Calculated properties

rev-vdW-DF2 on r2SCAN+rVV10 geometries run on Si22C22O33H66 model of organosilicate glass (SiCOH) with a methyl-to-silicon ratio of 1, one triplet O2 molecule (remark: not checked against measurements; the glass is a bond-switching model; the search can miss sites where the gas takes an electron or reacts; in some cells a lower path may be missing, or what the saddle joins is unconfirmed, or the barrier is only a lower bound for its path, or the top is approximate, as no saddle converged, or the gas only turns or shifts at the saddle, or one of the path's saddles is unconfirmed, so the barrier may be too low) finished: gas permeation barrier, taken as the maximum insertion energy along the easiest path through the glass with respect to the free gas (median of 5 supercells) = 0.17 eV, activation energy for diffusion, from the most stable site to the top of the easiest path through the glass (median of 5 cells) = 0.38 eV
PBE0-D3(BJ) on r2SCAN+rVV10 geometries run on non-crystalline Si4O5N2, one Cl2 molecule, bottleneck of one cell, ring = 6 Si + 1 N + 5 O, d(bottleneck center–nearest atom) = 1.95 Å in the unperturbed host, guest–host d_min = 2.65 Å for Cl···O (remark: not checked against measurements; a learned potential made the glass; for the intact gas, which may also react with the glass) finished: percolation barrier for permeation through the glass, measured from the free gas = 2.56 eV, diffusion energy barrier ΔE_diff (top of the easiest pathway through the glass, with the lowest-energy site as zero) = 3.04 eV
r2SCAN+rVV10 run on porous methylated silica glass (SiCOH) containing two CH3 groups per three Si (modeled by Si27C18O45H54), one H2 molecule, at the migration bottleneck of one glass model, centred 2.56 Å from the nearest atom before gas insertion, tightest contact 2.64 Å from guest H to host H (remark: not checked against measurements; the glass is a bond-switching model) finished: percolation barrier for permeation through the glass, measured from the free gas = -0.06 eV, diffusion energy barrier ΔE_diff (top of the easiest pathway through the glass, with the lowest-energy site as zero) = 0.03 eV, ZPE correction to the permeation barrier = 0.04 eV
PBE0-D3(BJ) on r2SCAN+rVV10 geometries run on hydrogenated amorphous silicon carbonitride (SiCN:H) with 39% H (modelled as Si36N22C28H54), one HF molecule, at one cell's bottleneck, centred 1.35 Å from the nearest atom of the undisturbed glass, closest contact H to N 1.97 Å (remark: not checked against measurements; the glass is a bond-switching model; for the intact gas, which may also react with the glass; what the saddle joins is unconfirmed; the barrier is only a lower bound for its path; a lower path may be missing) finished: percolation barrier for permeation through the glass, measured from the free gas = 0.57 eV, diffusion energy barrier ΔE_diff (top of the easiest pathway through the glass, with the lowest-energy site as zero) = 1.34 eV